Simulation summary

r2SCAN ΔSCF gives the F_i-Te_Si complex in diamond cubic Si (charge +1, atom: Te with 4 Si at 2.60 to 2.87 Å, part of the defect) (remark: such values missed their lab check, which had only other elements; one k-point can split like atoms by about 0.3 eV) a ΔEB(Te 3d) relative to Te_Si (q = +2) of -0.65 eV, an initial-state contribution to the Te 3d core-level shift relative to substitutional Te on the Si site in charge state +2 of -0.71 eV and a core-hole screening contribution to the Te 3d binding-energy shift with respect to substitutional Te_Si with charge +2 of 0.06 eV.